| crystal | space group | system | functional | remark | result |
|---|---|---|---|---|---|
| AlCuDy(10$\bar{1}$0) surface | P$\bar{6}$2m | slab thickness = 6.0 Å | PET-OMat-S (machine-learned potential) | - | surface energy γ 1.29 J m-2 |
| Ge$_2$V | I4/mmm | - | v2-sregTM | - | density of states N(E) averaged over approximately E$_F$ ± 0.4 eV 0.475 states/eV per atom |
| BrH$_2$HgN | Pmma | - | HSE06+D3 | - | calculated bandgap 3.30 eV |
| Cr$_2$Rh$_3$ | I4/mmm | - | HSE | - | calculated bandgap 0.00 eV |
| Ga4AlN2As3 | Cm | - | GGA-PBEsol | - | volume 17.9 Å³ per atom |
| AgAlSe$_4$Zn$_2$(100) surface | I$\bar{4}$2m | slab thickness = 8.6 Å | vdW-DF-cx | - | CBM depth below vacuum 4.38 eV |
| Bi$_5$TeY$_6$(010) surface | C2/m | slab thickness = 6.6 Å | GGA-PBEsol | - | calculated bandgap 0.00 eV |
| beta-NaFeO2-type MgN$_2$Si | - | B incorporated on the Si sublattice, 1 out of 8 | MACE-MPA-0+D3(BJ) (machine-learned potential) | - | substitution energy 2.79 eV |
| LiSr2RuO6 | Fm-3m | neutral Li-on-Ru antisite, 40-atom cell, from the pure elements | LAK | doubtful: it includes the strain energy of another functional's geometry | E$_f$ 8.05 eV |
| CN$_2$NbZr$_2$(11$\bar{2}$0) surface | P$\bar{3}$m1 | slab thickness = 9.6 Å | r2SCAN+SOC | - | work function 2.86 eV |
| CuPd$_2$Ta | I4/mmm | neutral Cu antisite on the Pd site, simulation box of 32 atoms | HSE | - | density of states N(E) averaged over approximately E$_F$ ± 0.4 eV 0.447 states/eV per atom |
| IrKS$_2$ | R3m | As incorporated on the S sublattice (site 1 of 2), 1 out of 14 | r2SCAN+D3(BJ) | - | substitution energy 1.72 eV |
| TaV$_2$W$_3$ | P4/mmm | neutral vanadium monovacancy, simulation box of 24 atoms | GGA-PBEsol | - | density of states N(E) averaged over approximately E$_F$ ± 0.4 eV 0.849 states/eV per atom |
| BiMnO$_4$ | Cmmm | Cd incorporated on the Mn sublattice, 1 out of 4 | OFR2 | doubtful: it includes the strain energy of another functional's geometry | substitution energy 2.70 eV |
| delta′-NbN | P63/mmc | Hf substituting for Nb, 1 in 18 | HSE | doubtful: it includes the strain energy of another functional's geometry | substitution energy -0.74 eV |
| HfO$_3$Sr | Cmcm | Rb incorporated on the Sr sublattice (4-fold site), 1 out of 8 | HSE | doubtful: it includes the strain energy of another functional's geometry | substitution energy 5.79 eV |
| Ca2Pd3Sn2 | R3m | - | GGA-PBEsol | - | bulk modulus 78 GPa |
| AlPtSr$_2$(11$\bar{2}$0) surface | R3m | slab thickness = 8.7 Å | r²SCAN | - | mean nearest-neighbour (NN) spacing 2.760 Å; film thickness (nucleus to nucleus) 6.855 Å; minimum interatomic distance 2.409 Å |
| Pb2TiSnO6 | R3 | Al substituting for Pb (site 2 of 2), 1 in 8 | r²SCAN | - | cell length a 5.298 Å; lattice parameter c 20.17 Å |
| CSe$_3$Ta$_3$ | - | neutral C monovacancy in a sheet, simulation box of 28 atoms | r²SCAN | - | out-of-plane distance between the outermost atoms 5.887 Å; mean outward relaxation of the nearest neighbours around the defect -0.046 Å; maximum host-atom displacement Δr$_{max}$ 0.068 Å |
| Ag$_3$SiTe$_4$ | I$\bar{4}$2m | As incorporated on the Si sublattice, 1 out of 5 | GGA-PBEsol | - | substitution energy 0.64 eV |
| CoCu2Al3 | P3m1 | (11-20) surface, 4.1 Å film | HSE | doubtful: it includes the strain energy of another functional's geometry | surface energy γ 1.32 J m-2 |
| O$_7$SnTi$_3$ | P2$_1$/m | Bi incorporated on the Sn sublattice, 1 out of 4 | r²SCAN | doubtful: the moment doesn't fit the electron count, so bands are partly filled on this k-mesh | total spin moment per cell 0.880 Bohr magnetons; max. atomic spin moment m$_s$ 0.107 Bohr magnetons |
| ordered Sr$_{0.25}$Ca$_{0.75}$HfO$_3$ | Pm | Sb incorporated on the Ca sublattice (site 2 of 3), 1 out of 6 | GGA-PBEsol | - | total spin moment per cell 1 Bohr magnetons; max. atomic spin moment m$_s$ 0.181 Bohr magnetons |